{"compound": "HgZn4SeTe4", "space_group": "R3m", "method": "DFT-LDA", "V/N [Å³/atom]": 27}
{"compound": "BaSrIn2O6", "space_group": "Fm-3m", "method": "SOGGA", "V/N [Å³/atom]": 14}